Task: estimate the MS-B86bl result for PtNi7 (P-6m2).
Answer: total magnetic moment per atom 0.65 μB per atom

Task: estimate the r2SCAN result for GeBi2S2Te2 (Pmm2) (1 GPa).
Answer: atomic volume 30.0 Å³ per atom

Q: What does SevenNet-0 (machine-learned potential) give for Sb4N6S (Pnnm) (remark: without LO-TO splitting)?
A: The highest Γ-point phonon frequency is 794 1/cm.

Q: What does r2SCAN give for OsNiF6 (R-3) (remark: doubtful)?
A: The mean nearest-neighbour (NN) spacing is 1.961 angstrom and the average of the 6 shortest interatomic distances from the Os site is 1.957 angstrom.

Task: estimate the PBEsol result for EuNi (Cmcm).
Answer: avg. Fermi velocity vF 0.443 10⁵ m/s, spin polarisation of the electronic states near the Fermi level 93.17 % and largest single-site spin moment (m_max) 6.543 Bohr magnetons

Task: estimate the PBEsol result for Ag4SiCS6 (Pm) (remark: doubtful: the gap is so narrow that the bands may be inverted).
Answer: directionally averaged hole effective mass (harmonic mean) 0.519 m_0

Task: estimate the WC result for TaNb2VN4 (Pmm2).
Answer: lowest Γ-point phonon frequency excluding acoustic modes (imaginary reported as negative) 184.2 1/cm

Task: estimate the HSE06 result for Hf2MnTe4 (C2/m).
Answer: total magnetic moment per atom 0.58 μB per atom

Task: estimate the HSE06 result for PtZn3 (I4/mmm).
Answer: elastic modulus C13 95.46 GPa, elastic modulus C33 211.4 GPa, elastic modulus C44 79.09 GPa and ν_VRH 0.319

Q: What does PET-OMat-S (machine-learned potential) give for CuAu-ordered CuInS2 (P-4m2)?
A: The lowest Γ-point phonon frequency excluding acoustic modes (imaginary reported as negative) is 64.25 1/cm.

Q: What does OFR2 give for Zr12AlGaO2 (R-3)?
A: The computed band gap is 0.00 eV.

Task: estimate the PBEsol result for CaZn2Bi2 (P-3m1) (remark: without LO-TO splitting).
Answer: highest Γ-point phonon frequency 171 1/cm